DFT results

crystal, symmetry, theory, result
Mg3Mo2Al18, "Fd-3m, no. 227", r2SCAN, root-mean-square displacement of Mg along one axis at 0 K 0.065 Å; root-mean-square displacement of Mo along one axis at 0 K 0.032 Å; root-mean-square displacement of Al along one axis at 0 K 0.054 Å
Ta3W(PO4)6, "R3, no. 146", r2SCAN+U, root-mean-square displacement of Ta along one axis at 0 K 0.027 Å; root-mean-square displacement of W along one axis at 0 K 0.029 Å; root-mean-square displacement of P along one axis at 0 K 0.039 Å; root-mean-square displacement of O along one axis at 0 K 0.061 Å
LaPtAl, "Pnma, no. 62", r2SCAN, root-mean-square displacement of La along one axis at 0 K 0.037 Å; root-mean-square displacement of Pt along one axis at 0 K 0.035 Å; root-mean-square displacement of Al along one axis at 0 K 0.054 Å
Ca2HfZrO6, "P21/c, no. 14", r2SCAN, root-mean-square displacement of Ca along one axis at 0 K 0.049 Å; root-mean-square displacement of Hf along one axis at 0 K 0.027 Å; root-mean-square displacement of Zr along one axis at 0 K 0.032 Å; root-mean-square displacement of O along one axis at 0 K 0.058 Å
Ba3Al2Si2, "Immm, no. 71", r2SCAN, root-mean-square displacement of Ba along one axis at 0 K 0.042 Å; root-mean-square displacement of Al along one axis at 0 K 0.057 Å; root-mean-square displacement of Si along one axis at 0 K 0.059 Å
Rb2WS4, "Pnma, no. 62", r2SCAN+rVV10, root-mean-square displacement of Rb along one axis at 0 K 0.057 Å; root-mean-square displacement of W along one axis at 0 K 0.037 Å; root-mean-square displacement of S along one axis at 0 K 0.065 Å
V2O5, Pnma, r2SCAN+rVV10, root-mean-square displacement of V along one axis at 0 K 0.041 Å; root-mean-square displacement of O along one axis at 0 K 0.063 Å
Mg2Pt3O8, "C2/m, no. 12", r2SCAN, root-mean-square displacement of Mg along one axis at 0 K 0.051 Å; root-mean-square displacement of Pt along one axis at 0 K 0.025 Å; root-mean-square displacement of O along one axis at 0 K 0.051 Å
antiperovskite Sr3SbN, Pm-3m, r2SCAN+rVV10, root-mean-square displacement of Sr along one axis at 0 K 0.046 Å; root-mean-square displacement of Sb along one axis at 0 K 0.041 Å; root-mean-square displacement of N along one axis at 0 K 0.062 Å
Sr3TaAs3O, Pnma, r2SCAN+rVV10, root-mean-square displacement of Sr along one axis at 0 K 0.044 Å; root-mean-square displacement of Ta along one axis at 0 K 0.031 Å; root-mean-square displacement of As along one axis at 0 K 0.044 Å; root-mean-square displacement of O along one axis at 0 K 0.057 Å
Pr3Si2S8I, C2/c, r2SCAN, root-mean-square displacement of Pr along one axis at 0 K 0.038 Å; root-mean-square displacement of Si along one axis at 0 K 0.048 Å; root-mean-square displacement of S along one axis at 0 K 0.053 Å; root-mean-square displacement of I along one axis at 0 K 0.048 Å
KEu2I5, "P21/c, no. 14", r2SCAN+rVV10, root-mean-square displacement of K along one axis at 0 K 0.076 Å; root-mean-square displacement of Eu along one axis at 0 K 0.043 Å; root-mean-square displacement of I along one axis at 0 K 0.047 Å